DFT results

amorphous mixed oxide of indium, gallium and zinc in the atomic proportions 3:2:1, H atom (of a hydroxyl; nearest O at 0.969 and 2.38 Å; its O has In at 2.21 Å (which has 6 O), In at 2.22 Å (5 O), In at 2.55 Å (4 O)) at interstitial H (charge -1; as a hydroxyl; nearest metals In at 2.6 Å, Ga at 2.6 Å, In at 2.6 Å, In at 2.6 Å and Ga at 2.9 Å) | LAK on r2SCAN geometries (remark: such values missed their lab check, which had only other elements; a learned potential made the glass; it may ionize in a larger cell; metals trap two of the electrons, and in HSE06 such forms are almost never as stable as charge +1) | ²H C_Q: 0.290 MHz | EFG asymmetry parameter η: 0.03
indium gallium oxide (amorphous, 2 In per 1 Ga), H atom (neighbours In at 1.78 Å (which has 5 O), In at 1.93 Å (4 O); nearest O at 2.48 and 2.51 Å) at interstitial H (charge -1; as H on metal; nearest metals In at 1.8 Å, In at 1.9 Å, In at 2.9 Å, In at 3.0 Å and Ga at 3.7 Å) | r2SCAN (remark: such values missed their lab check, which had only other elements; a learned potential made the glass; usually not the lowest form at this charge) | ²H C_Q: 0.069 MHz | EFG asymmetry parameter η: 0.30
a-InGaZnO₄ at a low density of 4.75 g/cm³, H atom (neighbours Zn at 1.88 Å (which has 4 O), In at 1.89 Å (4 O); nearest O at 2.73 and 3.15 Å) at two interstitial H from a split H2 (charge 0; as one H on metal and a hydroxyl; the metals nearest to either H are Zn at 1.9 Å, In at 1.9 Å, Ga at 2.4 Å, In at 2.5 Å and Zn at 3.2 Å) | r2SCAN (remark: such values missed their lab check, which had only other elements; a learned potential made the glass) | ²H C_Q: 0.048 MHz | EFG asymmetry parameter η: 0.22
amorphous In-Zn oxide (In:Zn = 5:1), H atom (neighbours In at 1.86 Å (which has 3 O); nearest O at 2.61 and 2.70 Å) at an O vacancy holding two H (charge 0; as two H on metals; the missing O was bonded to 3 In; nearest metals In at 1.8 Å, In at 2.2 Å, In at 2.3 Å, In at 3.1 Å and In at 3.3 Å) | HSE06 on r2SCAN geometries (remark: such values missed their lab check, which had only other elements; a learned potential made the glass; includes a lasting rearrangement of the glass) | ²H C_Q: 0.038 MHz | EFG asymmetry parameter η: 0.26
amorphous mixed oxide of indium, gallium and zinc in the atomic proportions 2:1:2, H atom (of a hydroxyl; nearest O at 0.980 and 2.50 Å; its O has Zn at 2.00 Å (which has 4 O), Zn at 2.05 Å (4 O), Zn at 2.06 Å (4 O)) at interstitial H (charge -1; as a hydroxyl; nearest metals Zn at 2.3 Å, Zn at 2.4 Å, In at 2.4 Å, Zn at 2.5 Å and Ga at 3.3 Å) | HSE06 on r2SCAN geometries (remark: such values missed their lab check, which had only other elements; a learned potential made the glass; it may ionize in a larger cell; metals trap two of the electrons, and in HSE06 such forms are almost never as stable as charge +1) | ²H C_Q: 0.265 MHz | EFG asymmetry parameter η: 0.02
amorphous Ga-Zn oxide (Ga:Zn = 1:2), H atom (neighbours Ga at 1.59 Å (which has 3 O), Zn at 1.74 Å (3 O); nearest O at 2.35 and 2.52 Å) at interstitial H (charge -1; as H on metal; nearest metals Ga at 1.6 Å, Zn at 1.7 Å, Zn at 2.8 Å, Ga at 3.1 Å and Zn at 3.4 Å) | r2SCAN (remark: such values missed their lab check, which had only other elements; a learned potential made the glass; usually not the lowest form at this charge; includes a lasting rearrangement of the glass) | ²H C_Q: 0.073 MHz | EFG asymmetry parameter η: 0.41
gallium zinc oxide (amorphous, 5 Ga per 1 Zn), H atom (of a hydroxyl; nearest O at 0.966 and 1.94 Å; its O has Ga at 1.96 Å (which has 4 O), Ga at 2.04 Å (5 O)) at interstitial H (charge -1; as a hydroxyl; nearest metals Ga at 2.5 Å, Zn at 2.5 Å, Ga at 2.6 Å, Ga at 2.7 Å and Ga at 2.9 Å) | HSE06 on r2SCAN geometries (remark: such values missed their lab check, which had only other elements; a learned potential made the glass; metals trap two of the electrons) | ²H C_Q: 0.287 MHz | EFG asymmetry parameter η: 0.07
amorphous mixed oxide of indium, gallium and zinc in the atomic proportions 1:4:1, H atom (of a hydroxyl; nearest O at 0.961 and 2.34 Å; its O has Zn at 1.96 Å (which has 4 O), Ga at 2.12 Å (5 O), In at 2.52 Å (6 O)) at interstitial H (charge -1; as a hydroxyl; nearest metals Ga at 2.4 Å, Zn at 2.4 Å, Ga at 2.5 Å, Ga at 2.5 Å and In at 2.8 Å) | r2SCAN (remark: such values missed their lab check, which had only other elements; a learned potential made the glass; metals trap two of the electrons, and in HSE06 such forms are almost never as stable as charge +1) | ²H C_Q: 0.314 MHz | EFG asymmetry parameter η: 0.07